DFT results

Task: estimate the HSE06 result for PbZrO<sub>4</sub> (P2<sub>1</sub>2<sub>1</sub>2).
Answer: calculated band-gap energy 2.7 eV